Computed values

| Formula | Space group | Case | Theory | Remark | Bulk modulus [GPa] |
|---|---|---|---|---|---|
| EuPt | P63/mmc | - | PET-OMat-S (machine-learned potential) | - | 68 |
| MoCo7 | P-6m2 | - | r²SCAN | doubtful | 206 |
| Zr2In2C | R-3m, rhombohedral | - | GGA-PBEsol | - | 105 |
| SrYAuS3 | Cmcm, orthorhombic | - | GGA-PBEsol | - | 61 |
| V2Al | Cmcm | - | PET-OMat-S (machine-learned potential) | - | 149 |
| RhNiAl | P3m1 | - | PET-OMat-S (machine-learned potential) | - | 166 |
| Ba2SrCl6 | P-62m | - | vdW-DF3-opt2 | - | 41 |
| RhAu3Cu4 | I4/mmm, tetragonal | - | HSE | - | 151 |
| ZrCu2Sn | P63/mmc, hexagonal | - | PET-OMat-S (machine-learned potential) | - | 115 |
| KGaSiS4 | C2, monoclinic | - | SevenNet-l3i5 (machine-learned potential) | - | 24 |
| Ba3GeO5 | P-43m, cubic | - | GGA-PBEsol | - | 78 |
| GaAl4PAs4 | Imm2, orthorhombic | using the InAl4PAs4 cell parameters | MACE-MPA-0 (machine-learned potential) | - | 66 |
| In4STe5 | C2/m, monoclinic | - | MACE-MPA-0 (machine-learned potential) | - | 17 |
| Sc2FeAl4Ga2 | I4/mmm, tetragonal | using the Sc2FeAl4Si2 cell parameters | SevenNet-l3i5 (machine-learned potential) | - | 115 |
| NaAgBaCoV2O8 | P3m1, trigonal | - | PET-OMat-S (machine-learned potential) | - | 75 |
| Rb3RhH6 | Fm-3m, cubic | - | GGA-PBEsol | - | 25 |
| Sc2InSe4Cl | C2/m, monoclinic | - | PET-OMat-S (machine-learned potential) | - | 60 |
| IrPt6Ag3 | P3m1, trigonal | - | MACE-MPA-0 (machine-learned potential) | - | 181 |
| YSc4AlN6 | P3m1, trigonal | - | HSE | - | 213 |
| W5Rh | P4/mmm, tetragonal | - | GGA-PBEsol | - | 310 |
| ZrNb4 | C2/m, monoclinic | - | GGA-PBEsol | - | 156 |
| Sr2In6Ga | P-3m1 | - | r²SCAN | - | 42 |
| V2Se3SH2 | Cm, monoclinic | - | PET-OMAD-S+D3(BJ) (machine-learned potential) | - | 75 |
| Pt3AuGa4 | P4/mmm, tetragonal | - | PET-OMAD-S (machine-learned potential) | doubtful: it relaxed to a cell whose proportions differ from the given one's by over 8% | 153 |
| MnFe2Zn3 | Cmmm, orthorhombic | - | PET-OMat-S (machine-learned potential) | - | 104 |
| Au2AlGaO4 | R-3m | - | HSE12s | - | 194 |
| Cu3O2 | R-3m, rhombohedral | - | r²SCAN | - | 56 |
| Pb4CaO5 | I4/m, tetragonal | - | GGA-PBEsol | - | 45 |
| Sc8Ge4TeSe3 | R-3m, rhombohedral | - | r²SCAN | - | 77 |
| CaMgO4 | R-3, rhombohedral | ordered P-1 structure with 50% unlike-atom pairs | MACE-MPA-0 (machine-learned potential) | - | 106 |
| H8Ni3P2O12 | P21/c, monoclinic | - | GGA-PBEsol | - | 93 |
| Ce2ZnNiN | P4/mmm, tetragonal | - | HSE | - | 109 |